Computed values

Calculations on the (01-12) surface of La2MgNi16 [R3m] with r²SCAN yield a surface energy γ of 1.82 J/m².
With r²SCAN, we obtain for TiMo7 (102) [P4/mmm] a surface energy γ of 3.13 J/m².